DFT results

4H-SiC (P63mc), vanadium (V, which isn't a vacancy) on Si's site next to a vacancy of C, in its lowest form at each charge / r2SCAN (remark: the spin is unsure; not checked against measurements) / relaxation volume (charge 0): -1.0 Å³ / slope of the formation energy with tensile biaxial strain in the (001) plane (charge 0): -86 meV/% / slope of the formation energy with tensile strain under uniaxial stress along [100] (charge 0, minimum over orientations): -63 meV/% / slope of the formation energy with tensile strain under uniaxial stress along [100] (charge 0, maximum over orientations): 23 meV/%